Sb2Se2S (P21/m) by r2SCAN → volume per atom 28 A^3/atom
BaAu2Sc2O5 (P4/mmm) by r2SCAN → volume per atom 15 A^3/atom